First-principles data

At the r2SCAN level, K2OsO2(OH)4 [I4/mmm, no. 139] shows a mean Bader charge (K) of 0.86 e, a mean Bader charge (Os) of 2.71 e, a mean Bader charge (O) of -1.16 e and a mean Bader charge (H) of 0.63 e.
According to r2SCAN, Pd15Sn4Sb [P4/mmm, no. 123] has a states at Fermi level with spin-orbit coupling of 0.18 per eV per atom.
At the r²SCAN+rVV10 level, C8H9BrO2 [Pnma, no. 62] shows an electrons per atom (filled shells, Br 4p) of 5.0 and a band centre from the valence band top (filled shells, Br 4p) of -2.85 eV.
According to r²SCAN+rVV10, N2BrCl [C2/c] has a mean Bader charge (N) of -0.01 e, a mean Bader charge (Br) of 0.20 e and a mean Bader charge (Cl) of -0.18 e.
According to r2SCAN, Am8Sb3O8 [C2/m, no. 12] has a mean Bader basin volume (Am) of 20.2 Å³, a mean Bader basin volume (Sb) of 38.1 Å³ and a mean Bader basin volume (O) of 13.6 Å³.
At the HSE06 level, Fr2AgAs [Cmcm, no. 63] shows a calculated least direct gap of 1.26 eV, a calculated band gap with spin-orbit coupling of 1.27 eV and a calculated least direct gap with spin-orbit coupling of 1.27 eV.
At the r2SCAN level, MgNi9Ge2 [P4/mmm, no. 123] shows a width of hyperbolic range of 0.00 eV and a mean interband ε2 from 800 to 2500 nm of 60.
According to r²SCAN+rVV10, CuClF4 [P2/c, no. 13] has a field gradient Vzz (Cu) of 1.22 ×10²¹ V/m², a field gradient's asymmetry (Cu) of 0.37, a quadrupole coupling size (Cu) of 6.47 MHz, a highest NQR line (Cu) of 3.31 MHz, a field gradient Vzz (Cl) of 76.6 ×10²¹ V/m² and a field gradient's asymmetry (Cl) of 0.11.
According to r2SCAN, V3Rh [Immm] has a resistivity times mean free path along worst axis of 14.8 ×10⁻¹⁶ Ω m².
According to r²SCAN+rVV10, UO2Br [Cmcm] has an electron mass (along a) of 10 m_e and an electron mass (along c) of 37 m_e.
According to r²SCAN+U shifted to the HSE06 gap, BaMnSnF6 [P3, no. 143] has a refractive index at 589 nm (across c) of 1.71 and a refractive index at 589 nm (along c) of 1.65.
According to r²SCAN+rVV10 shifted to the HSE06 gap, K2SeI6 [I4/m, no. 87] has a refractive index at long wavelengths of 2.82, an electronic permittivity of 7.97, a refractive index at 589 nm of 4.19, a birefringence at long wavelengths of 0.201, a birefringence at 589 nm of 0.774 and an onset of direct absorption at 1 per μm of 1.89 eV.
According to r2SCAN, BaCa2Ge4 [Immm, no. 71] has a colour CIELAB (L*) of 69, a colour CIELAB (a*) of -2, a colour CIELAB (b*) of -5 and a colour CIELAB (C*) of 5.
According to r2SCAN, SrMg2Ga6 [Immm, no. 71] has a reflectance (450 nm) of 63 %, a reflectance (550 nm) of 63 %, a reflectance (633 nm) of 60 % and a reflectance (650 nm) of 59 %.
According to r2SCAN, BaSr4Zn5 [P4/mmm] has a shear modulus of 18.3 GPa, a Young's modulus of 44.8 GPa, a Poisson ratio of 0.22, a density of 4.48 g/cm³, a hydrostatic bulk modulus of 26.9 GPa and a universal anisotropy index of 0.10.
At the HSE06 level, GaGe2Bi [I-42d, no. 122] shows a calculated band gap of 0.00 eV.
According to r2SCAN, Cs2BeF4 [Pnma, no. 62] has a bulk over shear modulus of 2.18, a longitudinal sound speed of 3.24 km/s, a transverse sound speed of 1.73 km/s, a mean sound speed of 1.93 km/s, a Debye temperature of 215 K and a minimum lattice thermal conductivity of 0.52 W/(m K).
At the r2SCAN level, Cu5Ge2S7 [Cc, no. 9] shows a nearest neighbours (Ge–S) of 2.23 Å and a nearest neighbours (Cu–S) of 2.26 Å.
According to r²SCAN+rVV10, Ca4SnSe5 [C2/m] has a field gradient Vzz (Sn) of 0.50 ×10²¹ V/m² and a field gradient's asymmetry (Sn) of 0.49.
According to r2SCAN, Ca3ScSe4 [P4/mmm, no. 123] has a plasma frequency of 2.54 eV, a rms Fermi velocity of 4.67 ×10⁵ m/s, a resistivity times mean free path of 37.0 ×10⁻¹⁶ Ω m², a lowest plasma frequency of 1.45 eV, a highest plasma frequency of 2.93 eV and a resistivity times mean free path along best axis of 28.6 ×10⁻¹⁶ Ω m².
According to r2SCAN, ordered Hf0.5Zr0.5Si [Pmn2_1, no. 31] has a permittivity at 633 nm (ε1) of 0.74 and a permittivity at 633 nm (ε2) of 19.
At the r2SCAN level, BaGeRuO6 [P312] (remark: elastically unstable) shows an elastic constant (C11) of 186 GPa, an elastic constant (C12) of 133 GPa, an elastic constant (C13) of 53.3 GPa, an elastic constant (C33) of 114 GPa, an elastic constant (C44) of 30.6 GPa and an elastic constant (C15) of 26.5 GPa.
According to r²SCAN+rVV10, KTl2In3Cl6 [C2/m] has a hole mass (at 7° from [10−1]) of 0.54 m_e, a hole mass (at 7° from [101]) of 0.88 m_e and a hole mass (along b) of 2.0 m_e.
According to r2SCAN, Ba2TaNb4O9 [P4/mmm, no. 123] has a colour CIELAB (L*) of 65, a colour CIELAB (a*) of -6, a colour CIELAB (b*) of 17 and a colour CIELAB (C*) of 18.